2H-MoSe2:Fe (P63/mmc, [Fe] = 6.7×10²⁰ cm⁻³, 4.17% of Mo sites), bulk, neutral dopants in a periodic supercell, pristine r2SCAN+rVV10 lattice constants, C2v site symmetry, SOC neglected / TASK on r2SCAN+rVV10 geometries (remark: not checked against measurements; another form is close in energy, and other methods may prefer it) / calculated mean energy of the second-lowest majority-spin impurity band in the gap (above the valence band edge) 0.50 eV / calculated bottom of the second-lowest majority-spin impurity band in the gap (above the valence band edge) 0.42 eV / calculated top of the second-lowest majority-spin impurity band in the gap (above the valence band edge) 0.57 eV / filling of the second-lowest majority-spin impurity band in the gap 0.0 % / share on Fe of the second-lowest majority-spin impurity band in the gap 23 % / share on Fe's neighbors of the second-lowest majority-spin impurity band in the gap 40 %
Nb-doped HfS2 (P3̅m1), 2.08% Nb_Hf, 3.1×10²⁰ cm⁻³, bulk layered crystal, periodic array of neutral dopants, at the undoped r2SCAN+rVV10 lattice, site symmetry 2/m, no spin-orbit coupling / TASK on r2SCAN+rVV10 geometries (remark: not checked against measurements; another form is close in energy, and other methods may prefer it) / calculated mean energy of the second-lowest majority-spin impurity band in the gap (above the valence band edge) 1.54 eV / calculated bottom of the second-lowest majority-spin impurity band in the gap (above the valence band edge) 1.44 eV / calculated top of the second-lowest majority-spin impurity band in the gap (above the valence band edge) 1.61 eV / filling of the second-lowest majority-spin impurity band in the gap 0.0 % / share on Nb of the second-lowest majority-spin impurity band in the gap 62 % / share on Nb's neighbors of the second-lowest majority-spin impurity band in the gap 15 %